DFT results

formula	space group	case	method	remark	result
GaAs(111)B-2×2 free of foreign adsorbates	-	reaction H2O(g) → OH* + H* (dissociative adsorption) at two atoms of one trimer (bare As and bare As), cell cross-section 1.66 nm² parallel to the surface	r2SCAN+rVV10	this method missed its lab check on barriers; other bonds change too	reverse barrier 0.46 eV
gaseous TiCl4(AsH3)	-	name: (arsine)tetrachlorotitanium	ωB97M-V//ωB97X-D3(BJ)	-	change in the anion's energy on relaxing from the neutral's geometry (the anion is in loosely held pieces) -0.59 eV
amorphous In-Ga-Zn oxide (In:Ga:Zn = 3:2:1)	-	In atom (bonded to 6 O at 2.07 to 2.62 Å), defect-free, quenched sample 3	HSE06 on r2SCAN geometries	such values missed their lab check, which had only other elements; a learned potential made the glass	quadrupole coupling C_Q of ¹¹⁵In 219 MHz
Bi on Nb's site in amorphous Ni60Nb40	-	mean over sites	PBEsol on r2SCAN geometries	not checked against measurements; a learned potential made the glass; only 2 sites gave a value	substitution energy (against bulk Bi and bulk Nb) 0.90 eV
glassy In₂O₃	-	O atom (bonded to 4 In; 2.43 Å from the defect) at an O vacancy (charge +2; the missing O was bonded to 3 In; nearest metals In at 2.3 Å, In at 2.3 Å, In at 2.6 Å, In at 3.0 Å and In at 3.5 Å)	LAK on r2SCAN geometries	such values missed their lab check; a learned potential made the glass; includes a lasting rearrangement of the glass	quadrupole coupling C_Q of ¹⁷O -3.19 MHz
In at the coincidence interface of Mo(110) with O-terminated α-quartz SiO2(0001)	-	substituting on the most compressed Mo site, one solute atom per 1.19 nm², matched at 17:6 surface cells, rotated by 4.7°, SiO2 strained by -0.9% and -4.3%	DFT (r2SCAN)	not checked against measurements; an idealized interface, with no sites tried inside the SiO2; the partner has distorted	segregation energy from a substitutional site in bulk Mo (negative if bound) -0.19 eV
Ge₄Se₃S	P-1, no. 2	Ti interstitial, chemically ordered alloy	hybrid DFT (HSE06)	a lower state may be missing; less sure for a partly filled d or f shell; this method missed its lab check	transition level above valence band (+3/+2) 0.52 eV; transition level below conduction band (+3/+2) 0.95 eV
the reaction BH3* → BH2* + H* on Ru(10-15) precovered with 1.8 acac per nm²	-	1.69 nm² cell, acac: acetylacetonate	r2SCAN+rVV10//rev-vdW-DF2	not checked against measurements	reaction energy (each species adsorbed separately) -0.86 eV